Mg5N2TeCl2 (I4/mmm, tetragonal)
functional: r²SCAN+rVV10
decomposition energy (negative if stable): 92 meV atom⁻¹

Fe2O3 (R-3)
functional: r²SCAN
decomposition energy (negative if stable): 100 meV atom⁻¹

BeV2SiO8 (P-4, tetragonal)
functional: r²SCAN
decomposition energy (negative if stable): 30 meV atom⁻¹

intermetallic Mg5Rh2Pt (P4/mmm, tetragonal)
functional: r²SCAN
decomposition energy (negative if stable): 39 meV atom⁻¹
electronic density of states at the Fermi level N(E_F): 0.36 per eV per atom

SrSnN2 (R-3m)
functional: r²SCAN+rVV10
decomposition energy (negative if stable): 55 meV atom⁻¹

BaBOF3 (P41212)
functional: r²SCAN
decomposition energy (negative if stable): 7 meV atom⁻¹

(N2S3)(AsF6)2 (P1, triclinic)
functional: r²SCAN+D4
decomposition energy (negative if stable): 91 meV atom⁻¹

calcium lanthanum antimonide (Ca3La3Sb4) (P4/nmm, tetragonal)
functional: r²SCAN
decomposition energy (negative if stable): 15 meV atom⁻¹
electronic density of states at the Fermi level N(E_F): 0.25 per eV per atom

lithium chromium technetium oxide (LiCrTcO4) (P2_1, monoclinic)
functional: r²SCAN+U
decomposition energy (negative if stable): 44 meV atom⁻¹

cesium iron sulfide (Cs4FeS5) (P-1, triclinic)
functional: r²SCAN+rVV10
decomposition energy (negative if stable): 32 meV atom⁻¹

LaCu4Zn (P-6m2)
functional: r²SCAN
decomposition energy (negative if stable): 23 meV atom⁻¹
electronic density of states at the Fermi level N(E_F): 0.64 per eV per atom

intermetallic LaAgAu (Imm2, orthorhombic)
functional: r²SCAN
decomposition energy (negative if stable): 19 meV atom⁻¹
electronic density of states at the Fermi level N(E_F): 0.76 per eV per atom

BiRhSe2S (Pnma, orthorhombic)
functional: r²SCAN+rVV10
decomposition energy (negative if stable): 25 meV atom⁻¹

CoMnSi2N4 (P222_1, orthorhombic)
functional: r²SCAN
decomposition energy (negative if stable): 19 meV atom⁻¹

Co4Fe5Ge3O16 (Cm, monoclinic)
functional: r²SCAN+U
decomposition energy (negative if stable): 21 meV atom⁻¹

intermetallic Cs3Pb3Bi (P-1, triclinic)
functional: r²SCAN
decomposition energy (negative if stable): 2 meV atom⁻¹